When CuAlBr4 (I-4) is calculated with DFT-r2SCAN (remark: doubtful), the hole mass (harmonic mean over directions) is 3.984 m_e.

When zinc-blende BP is calculated with DFT-PBEsol, the hole mass (harmonic mean over directions) is 0.277 m_e and the median energy of the optical transitions is 5.886 eV.

We ran DFT-r2SCAN on CaPb$_2$Te$_3$ (Immm) and found that its hole mass (harmonic mean over directions) is 0.183 m_e.

We ran HSE06+D3 on PNBr2 (Cmc21) and found that its hole mass (harmonic mean over directions) is 2.017 m_e.

When HfTiS$_4$ (P$\bar{3}$m1) (superlattice with 1/1 periodicity) is calculated with DFT (LDA) (remark: doubtful: the gap is so narrow that the bands may be inverted), the hole mass (harmonic mean over directions) is 0.591 m_e.

We ran DFT-r2SCAN on alpha-PtO$_2$ (P$\bar{3}$m1) and found that its hole mass (harmonic mean over directions) is 2.309 m_e.

When SrYO$_2$Br (I4mm) is calculated with vdW-DF2, the hole mass (harmonic mean over directions) is 2.475 m_e.

We ran vdW-DF-C09 on PbHfO3 (Amm2) and found that its hole mass (harmonic mean over directions) is 0.572 m_e.

When Be$_8$CoIrAl$_2$ (P$\bar{4}$m2) (superlattice with 1/1 periodicity) is calculated with mBJ, the hole mass (harmonic mean over directions) is 0.292 m_e and the median energy of the optical transitions is 2.773 eV.

We ran DFT-PBEsol on Pt2SnGeO2 (Pc) (1 + 1 superlattice) and found that its hole mass (harmonic mean over directions) is 0.981 m_e.

When SrCaAg$_2$AsP (P3m1) (superlattice with 1/1 periodicity) is calculated with HSEsol, the hole mass (harmonic mean over directions) is 0.096 m_e.

We ran DFT-PBEsol on CsGdSeS (P2/m) (superlattice with 1/1 periodicity) and found that its hole mass (harmonic mean over directions) is 0.428 m_e, its shear modulus (Hill average) is 23.68 GPa, its Young's modulus (Hill average) is 59.31 GPa, its largest spin moment on one atom is 6.930 μB, its Poisson's ratio (Hill average) is 0.253 and its longitudinal speed of sound in a polycrystal is 3.607 km/s.